DFT results

Crystal & Symmetry & Method & Result \\
\hline
Ba3Au4Ge2 & C2/m & r2SCAN & stiffness matrix element C11 77.8 GPa; stiffness matrix element C12 38.4 GPa; stiffness matrix element C13 37.1 GPa; stiffness matrix element C22 104 GPa; stiffness matrix element C23 42.6 GPa; stiffness matrix element C33 81.8 GPa \\
MnGa2PuO8 & Cmmm & r2SCAN & μ_Mn 2.45 μB; μ_Pu 2.18 μB \\
PrPtF7 & P21/c & r2SCAN & bulk/shear modulus ratio 1.76; longitudinal speed of sound 3.76 km/s; shear wave velocity 2.14 km/s; mean acoustic wave velocity 2.38 km/s; Debye temperature 284 K; κL,min 0.72 W/mK \\
Pd3Pt2Au4 & C2/m & r2SCAN & product of resistivity and electron mean free path along the least favourable axis 12.9 ×10⁻¹⁶ Ω m² \\
CaYSc2 & P4mm & r2SCAN & formation energy per atom 0.10 eV atom⁻¹ \\
Mg8ZnGa2 & C2/m & r2SCAN & ε″ (interband, 0.5 eV) 76; ε″ (interband, 0.75 eV) 40; ε″ (interband, 1 eV) 48; ε″ (interband, 1.25 eV) 61; ε″ (interband, 1.5 eV) 54; ε″ (interband, 2 eV) 33 \\
Ta2WRh & P4/mmm & r2SCAN & Vzz at the Ta nucleus 3.65 ×10²¹ V/m²; Ta-site field-gradient asymmetry parameter 0.00; modulus of the tantalum nuclear quadrupole coupling e²Qq/h 280 MHz; maximum tantalum nuclear quadrupole resonance (NQR) frequency 60.0 MHz; Vzz at the W nucleus 12.6 ×10²¹ V/m²; W-site field-gradient asymmetry parameter 0.00 \\
Ca2AgGeSi2 & Fmmm & r2SCAN & bulk modulus B0 65 GPa \\